Simulation summary

compound	symmetry	case	method	remark	result
BaSrCaWO6	Pc	(001) surface, on: cation	r2SCAN meta-GGA	with the H2O split	cation-site H₂O adsorption energy -2.04 eV; adsorption energy difference (CO minus H₂O) at a metal or metalloid cation site 1.76 eV
CuCdVO₄	No. 63	(010) surface	r2SCAN meta-GGA	-	cation-site H₂O adsorption energy -0.86 eV; cation-site NH₃ adsorption energy -1.00 eV; adsorption energy difference (H₂O minus NH₃) at a metal or metalloid cation site 0.14 eV